Calculated properties

At the r2SCAN+rVV10 level, initially bare Si(111), with adatoms and rest atoms (2×2), after adsorbing 15.6 Br per nm² (1.53 nm² cell) (remark: a rebuilt layer, which a real surface needn't reach) shows a mean Bader charge before the modification (surface Si bonded to 1 Br of the added atoms) of 0.09 e, a mean Bader charge after the modification (surface Si bonded to 1 Br of the added atoms) of 0.51 e, a mean length of the intact back bonds to Si before the modification (surface Si bonded to 1 Br of the added atoms) of 2.380 Å and a mean length of the intact back bonds to Si after the modification (surface Si bonded to 1 Br of the added atoms) of 2.327 Å. At the r²SCAN level, vacancy-mediated manganese diffusion in orthorhombic dimolybdenum carbide (Mo2C) (space group Pbcn) (substituting for Mo, with an Mo vacancy partner, cell setting a < c < b) (remark: not checked against measurements) shows a solute-vacancy binding energy (positive if they attract) of 0.16 eV. At the HSE level, interstitial zinc diffusion in cubic scandia (space group Ia-3) (path: the lowest for long-range travel, charge +2) (remark: not checked against measurements) shows a migration barrier of 0.79 eV, a migration volume (positive if pressure raises the barrier) of 5.3 Å³, a slope of the migration barrier with tensile biaxial strain in the (001) plane (minimum over orientations) of -100 meV/%, a slope of the migration barrier with tensile biaxial strain in the (001) plane (maximum over orientations) of -40 meV/%, a slope of the migration barrier with tensile strain under uniaxial stress along [110] (minimum over orientations) of -85 meV/% and a slope of the migration barrier with tensile strain under uniaxial stress along [110] (maximum over orientations) of 42 meV/%. At the r2SCAN + one-dimensional multiphonon theory with HSE06 coupling level, iron incorporated on the gallium sublattice paired with the fluorine interstitial in gallium(III) nitride (GaN) (spin state with total moment 4 μB for defect charge 0 and 5 μB for defect charge -1) (remark: the same atoms are lower as another defect; from an extrapolated curve; near or past the s-wave limit, so it only shows fast capture; such values missed their lab check badly, and real capture can be far faster) shows a direct multiphonon capture cross-section at 300 K (hole capture at charge -1) of 5.3e-14 cm². At the r²SCAN level, polar orthorhombic (Pca21) Hf0.5Zr0.5O2 with La on 6.25% of the cation sites and Ta on 6.25% of the cation sites ((001) film at +2% biaxial strain, one quasi-random Hf14Zr14La2Ta2O64 cell, single domain, axis 1 the long one and 3 along the polarization as counted from fluorite) (remark: not checked against measurements) shows a piezoelectric constant e33 of -3.13 C/m², a piezoelectric constant e31 of -5.94 C/m², a piezoelectric constant e32 of -3.21 C/m², a piezoelectric constant e15 of -0.96 C/m² and a piezoelectric constant e24 of 0.12 C/m². At the rev-vdW-DF2 level, P/Ru(10-15) (stepped surface) (P at 1.0 at./nm², strongest binding site) shows a vibrational frequency of P in the fixed host (lowest of three modes) of 190 cm⁻¹, a vibrational frequency of P in the fixed host (middle of three modes) of 235 cm⁻¹ and a vibrational frequency of P in the fixed host (highest of three modes) of 298 cm⁻¹. At the HSE06 ΔSCF level, a Hf atom (bonded to 6 O at 2.02 to 2.47 Å and 1 H at 2.33 Å; bonded to the added H; 4.5 Å into the amorphous HfO2 from the interface) at interstitial H (charge +1; 5.6 Å into the amorphous HfO2 from the interface) in a stack of amorphous HfO2 on amorphous In3GaZn2O8 (remark: atoms' shifts narrowly missed their lab check; one small model of the interface; the frozen core made Hf's shifts 21% too large in test molecules) shows a core-level Hf 4f binding-energy shift (relative to the same atom without the defect) of 0.50 eV. At the rev-vdW-DF2 level, SiI2 adsorbed on a silicon-terminated Mo3Si(110) slab precovered with 5.9 oxygen atoms per nm² (1.35 nm² surface supercell) (remark: the layer rearranges into a higher form than its reference, and a lower one may exist; an adsorbed state may be short-lived) shows a shortest bond from adsorbate I to surface Mo of 2.93 Å, a shortest bond from adsorbate Si to surface Si of 2.34 Å, a shortest bond from adsorbate Si to surface Mo of 2.48 Å and a longest I-Si bond length within the adsorbate of 2.69 Å. At the PBEsol ΔSCF on r2SCAN+rVV10 geometries level, a surface Hf atom (bonded to 6 O; 2.3 Å below the adsorbate-free surface's top heavy atom) beside intact adsorbed Hf(NMe2)4 on hydroxylated monoclinic HfO2(-111) slab carrying 2.3 terminal OH groups, 2.3 bridging OH groups and 2.3 H2O molecules per square nanometer of surface (at a coverage of 0.76/nm²) (remark: its lab check passed, but had no case like this; its calibration, in a metal, may not carry over; at best metastable, as a reacted form is lower; a bond of the surface opens; less sure for a transition metal in a compound) shows a core-level Hf 4f7/2 binding energy (from the vacuum level of the adsorbate-free surface, calibrated to one measured line) of 20.56 eV. According to BEEF-vdW on rev-vdW-DF2 geometries, an ordered monolayer of the carboxylic acid C12H25NO2 (R-COOH → RCOO* + H*, R = 11-aminoundecyl, H* on a surface anion) on pristine (110) surface of rutile SnO2 (packing density 2.33 molecules/nm², 1 per supercell) (remark: this kind of calculation missed its lab check; sensitive to the slab's thickness; such changes were mostly too negative) has a change in work function on coating (the step in the vacuum level, with no band bending) of -2.40 eV. According to RPBE on rescaled r2SCAN geometries, the argon interstitial in tetragonal dititanium nitride (Ti2N) (space group P42/mnm) (other low-energy Ar position, 8 Ti + 4 N coordination, distance to nearest ideal Ti site 1.93 Å) (remark: not checked against measurements) has a relative energy (above r2SCAN's most stable site, which has Ar next to 6 Ti and 6 N; without zero-point energy) of -0.01 eV. At the HSE06 on r2SCAN geometries level, germanium-doped cubic BN (space group F-43m), 3.12% N-site substitution, 2.7×10²¹ cm⁻³ (neutral dopants in a periodic supercell, lattice constants fixed at the undoped r2SCAN values, 3m site symmetry, without SOC) (remark: not checked against measurements; another form is close in energy, and other methods may prefer it) shows a computed mean energy of the second-lowest minority-spin Ge p level in the gap (above the valence band edge) of 3.75 eV, a computed bottom of the second-lowest minority-spin Ge p level in the gap (above the valence band edge) of 3.59 eV, a computed top of the second-lowest minority-spin Ge p level in the gap (above the valence band edge) of 4.04 eV, a filling of the second-lowest minority-spin Ge p level in the gap of 0.0 % and a share on Ge of the second-lowest minority-spin Ge p level in the gap of 36 %. At the optB88-vdW on rev-vdW-DF2 geometries level, an ordered monolayer of the amine C10H6F17N (R-NH2 → RNH2*, R = 1H,1H,2H,2H-perfluorodecyl) on bare Rh(111) (3.22 molecules per nm², 2 per cell) (remark: this kind of calculation missed its lab check; such changes were mostly too negative; noisy by about 0.05 eV) shows a change in work function on coating of -1.06 eV. According to rev-vdW-DF2, the transition state for diffusion of B into the Al-terminated γ-TiAl(110) surface (indices of the four-atom cell, 1.5 B atoms/nm², between its most stable site on the surface and that up to 2.15 Å deep) has a vibrational frequency of B in the fixed host (lower of two modes across the path) of 457 cm⁻¹ and a vibrational frequency of B in the fixed host (higher of two modes across the path) of 750 cm⁻¹. According to r²SCAN, a substitutional yttrium atom in cubic diamond (carbon) (spin state with total moment 0 μB for defect charge +1 and 1 μB for defect charge 0) (remark: the spin is unsure; may be a broken-symmetry spin state; from an extrapolated curve; such barriers missed their lab check, and real ones can be far lower) has a classical capture barrier from the configuration-coordinate curves (hole capture at charge 0) of 1.26 eV. According to HSE06 on r2SCAN geometries, a Ga atom (bonded to 5 O; 3.67 Å from the defect) at an O vacancy holding one H (charge -1; as H on metal; the missing O was bonded to 3 Ga; nearest metals Ga at 1.5 Å, Ga at 1.7 Å, Ga at 2.1 Å, Zn at 3.6 Å and Ga at 3.6 Å) in amorphous gallium-zinc oxide (2:1 Ga:Zn) (remark: such values missed their lab check; a learned potential made the glass; metals trap two of the electrons) has a quadrupole coupling C_Q of ⁷¹Ga of -20.6 MHz. According to DD-PBE0 on HSE06 geometries, a substitutional platinum atom in germanium (Ge) (at the measured lattice, charge -1, spin 1/2, about Cs symmetry, nucleus: Ge with 4 Ge at 2.44 to 2.45 Å, 4.02 Å from the atom with the most spin, mean of 2 alike) (remark: sensitive to the k-mesh; rough, as it's sensitive to the k-mesh; the isotropic part lacks core polarization) has an isotropic ⁷³Ge hyperfine coupling a of -16.9 MHz and an axial ⁷³Ge hyperfine coupling b (A∥ = a + 2b) of -2.15 MHz. According to PBE0-D3(BJ) on r2SCAN+rVV10 geometries, the reaction Si-O + NH3 → Si-NH2 + H-O of one molecule with one Si-O bond in amorphous HfSiO4 (at one 1.59 Å bond picked for a low transition state, with the attacked Si bonded to 4 O, and the leaving O to 1 Si and 1 Hf at an angle of 117° to the bond) (remark: barely checked against measurements; a learned potential made the glass; other bonds change too; probably about 0.2 eV too low, to judge by coupled cluster on molecules; the search is unsure in glasses with a metal; includes the molecule's move from another atom, where it may react more easily; the attacked bond doesn't fully break) has an activation barrier (from the molecule's lowest state beside the bond) of 1.68 eV. According to r2SCAN+rVV10, the previously adsorbate-free (110) face of rutile-structure GeO2 in which 2 chlorine atoms take the place of each of 3.7 oxygen atoms per nm² (surface unit cell of 1.07 nm²) (remark: from a provisional projection; sensitive to the slab's thickness) has a mean Cl-Ge ICOHP (added Cl bonded to 2 Ge) of -4.38 eV and a mean Cl-Ge bond order ICOBI (added Cl bonded to 2 Ge) of 0.52. According to r2SCAN+rVV10, ferroelectric orthorhombic (Pca2_1) Hf0.5Zr0.5O2(111) sandwiched between short-circuited Rh(111) electrodes (6 cation planes thick, ordered alloy, fcc Rh strained to fit the film, abrupt single-domain model, polarization counted from cubic fluorite, with 1 O added for each outermost cation at its top interface, polarized toward the top interface) (remark: not checked against measurements) has an out-of-plane zero-field polarization of the structure in the film's middle (counted from cubic fluorite) of 40.4 μC/cm², an electric displacement field in the film's middle of 42.9 μC/cm², an out-of-plane strain in the film's middle (relative to the bulk at the same in-plane lattice) of 0.0 % and a mean out-of-plane polar cation-anion offset in the bulk of 0.17 Å. At the HSE level, O_i near the a-SiO2/a-InGaZnO4 interface (4.7 Å into amorphous InGaZnO4 from interface 1, bonded to 1 Ga + 1 In + 1 O at charge +2 and to 2 Ga + 2 In at charge -2) (remark: one site in one model; a metastable level; includes a wider rearrangement of the stack; not converged with the cell's size; this method missed its lab check; includes rebonding) shows a vertical level above valence band of amorphous InGaZnO4 (charge -1 to -2) of 3.07 eV, a relaxation energy after the vertical transition (charge -1 to -2) of 1.76 eV, a vertical level above valence band of amorphous InGaZnO4 (charge -2 to -1) of 0.20 eV, a relaxation energy after the vertical transition (charge -2 to -1) of 1.11 eV and a mass-weighted displacement ΔQ between the charge states (-1/-2) of 8.0 amu^½ Å. At the PBE0-D3(BJ)//ωB97X-D3(BJ) level, the pyridine⁺ + NbF5 + 2 e⁻ channel of gas-phase electron-impact ionization of NbF5(py) (py: pyridine) (remark: not checked against measurements) shows a thermochemical threshold energy at 0 K of 10.19 eV. At the r2SCAN on HSE06 geometries level, Cd on Ga's site next to a vacancy of P in zinc-blende GaP (space group F-43m) (charge +1, spin 1/2, about Cs symmetry, nucleus: P with 4 Ga at 2.36 to 2.37 Å, 5.8 Å from the atom with the most spin, mean of 2 alike) (remark: this charge is never the stable one) shows a net spin on the atom (in its Voronoi cell) of 0.006 electrons. According to rev-vdW-DF2, subsurface fluorine occupying an interstitial position in Ir(100) (1.7 F atoms/nm², lowest-energy site 2.15–4.3 Å below the surface) (remark: the real surface reconstructs, unlike this one) has a height of F above the clean surface's top atoms of -2.66 Å, a distance from F to the nearest Ir of 2.03 Å and a Bader charge of F of -0.62 e. According to harmonic transition-state theory on rev-vdW-DF2, HI(ads) → H(ads) + I(ads) on Al/Co-terminated CoAl(110) with a preadsorbed I coverage of 3.3 nm⁻² (0.91 nm² surface supercell) (remark: this method missed its lab check on clean surfaces' barriers; any barrier to entering the layer is left out; the saddle is mainly another motion than the bond's breaking) has a log10 of the reaction probability per collision from the gas (300 °C, if the layer doesn't block it) of 0.0. At the PBEsol on HSE06 geometries level, titanium incorporated on the silicon sublattice paired with the oxygen interstitial in 4H-silicon carbide (space group P63mc) (4H polytype, charge -1, spin 1/2, on the quasi-cubic site of Si, about Cs symmetry, nucleus: O with 1 C at 1.40 Å, 1 Si at 1.62 Å and 1 Ti at 1.95 Å, part of the defect, 1.95 Å from the atom with the most spin) (remark: this charge is never the stable one; sensitive to the k-mesh) shows an isotropic ¹⁷O hyperfine coupling a of -20.1 MHz, an axial ¹⁷O hyperfine coupling b (A∥ = a + 2b) of -0.50 MHz, a quadrupole coupling eQVzz/h of ¹⁷O of -6.74 MHz and a net spin on the atom (in its Voronoi cell) of 0.006 electrons. At the HISS level, a regular Si-Si bond with added H near the interface of SiO2 on relaxed Si0.5Ge0.5(001) (in the Si0.5Ge0.5, 0.7 Å away from interface 2) (remark: one site in one model; not checked against measurements) shows a passivation reaction energy (negative if exothermic) exchanging atoms with H2 molecules (Fermi level at mid-gap of Si0.5Ge0.5) of 0.96 eV. According to binary-encounter-Bethe (BEB) theory on G0W0 levels//ωB97X-D3(BJ), gaseous Rh(O2CH)3 (name: tris(formato)rhodium) (remark: not checked against measurements) has an electron-impact ionization rate coefficient (Maxwellian electrons, kT = 2 eV) of 3e-16 m³/s, an electron-impact ionization rate coefficient (Maxwellian electrons, kT = 3 eV) of 2.8e-15 m³/s, an electron-impact ionization rate coefficient (Maxwellian electrons, kT = 5 eV) of 2.1e-14 m³/s and an electron-impact ionization rate coefficient (Maxwellian electrons, kT = 10 eV) of 1.2e-13 m³/s. At the PBEsol on r2SCAN geometries level, Rh migration by the vacancy mechanism in NbN (space group P-6m2) (on N's site, paired with a vacancy of N) (remark: not checked against measurements; an upper bound; activation energies built on it missed their lab check) shows a migration barrier (within the (001) plane) of 3.14 eV, a upper bound on the migration barrier (in all three dimensions) of 4.26 eV and a top of the highest hop in which the guest moves (above the lowest guest-vacancy pair) of 0.70 eV. At the LDA on r2SCAN+rVV10 geometries level, a shorted capacitor of polar (Pca21) ZrO2 (001) between Rh(111) electrodes (8 cation planes thick, fcc Rh strained to fit the film, abrupt single-domain model, polarization counted from cubic fluorite) (remark: the same calculation in HSE06 missed its lab check) shows a hole barrier (interface that the polarization points toward) of 1.55 eV. At the r2SCAN with a full core hole level, an O atom (neighbours In at 2.08 Å (which has 6 O), In at 2.12 Å (5 O), In at 2.22 Å (6 O)) in amorphous InGaZnO4 of low density (5.53 g/cm³) (defect-free, quenched sample 5, 1 eV broadening, energy scale calibrated to ZnO's measured peak) (remark: such values missed their lab check; a learned potential made the glass) shows an onset of the O K-edge absorption (where the cross-section reaches 0.25 Mb) of 531.18 eV, a centroid of the O K-edge absorption (over 528 to 548 eV) of 538.21 eV, a peak energy of the O K-edge absorption (1st of 3 peaks) of 532.8 eV, a peak energy of the O K-edge absorption (2nd of 3 peaks) of 540.5 eV and a peak energy of the O K-edge absorption (3rd of 3 peaks) of 544.5 eV. At the r2SCAN + T-matrix and Boltzmann transport level, platinum incorporated on the zinc sublattice in zinc(II) oxide (ZnO) (neutral, 2 unpaired electrons, off-centre Pt, 1×10²⁰ cm⁻³ defects, direction-averaged) (remark: this method missed its lab check; leaves out scattering by the defect's spin or reorientation; rough, as an atom is too loosely held to be harmonic) shows a lattice thermal conductivity at 300 K (free paths limited by boundaries to 20 nm) of 8.86 W/(m K), a lattice thermal conductivity at 300 K (free paths limited by boundaries to 100 nm) of 14.6 W/(m K) and a lattice thermal conductivity at 300 K (free paths limited by boundaries to 1000 nm) of 19.5 W/(m K).